{"compound": "underdense amorphous InGaZnO4 of density 4.75 g/cm³", "system": "Ga atom (neighbours O at 1.88, 1.92, 2.00 and 2.01 Å; H at 1.68 Å; nearest metal Zn at 2.77 Å; 1.68 Å from the defect) at interstitial H (charge -1; as H on metal; nearest metals Ga at 1.7 Å, Zn at 1.8 Å, Ga at 3.1 Å, In at 3.4 Å and In at 3.5 Å)", "method": "r2SCAN ΔSCF", "remark": "not checked against measurements; a learned potential made the glass; usually not the lowest form at this charge; without the cell's charged background, about 0.2 eV higher per unit of positive charge", "core-level Ga 2p binding-energy shift (relative to its element's mean in the defect-free film) [eV]": -0.35}
{"compound": "monoclinic Ga2O3", "system": "C_O–H_i pair, charge -1, on the O site with 3 Ga at 1.84 to 1.94 Å, atom: Ga with 1 C at 1.94 Å and 5 O at 1.97 to 2.19 Å, 1.9 Å from the defect", "method": "r2SCAN ΔSCF", "remark": "such values missed their lab check, which had only other elements", "core-level Ga 2p binding-energy shift (relative to the same site in the perfect crystal) [eV]": -1.01, "core-level Ga 2p binding-energy shift (relative to the mean over Ga's sites in the perfect crystal) [eV]": -1.05, "initial-state part of the Ga 2p shift (relative to the same site in the perfect crystal) [eV]": -0.75, "final-state (screening) part of the Ga 2p shift (relative to the same site in the perfect crystal) [eV]": -0.26}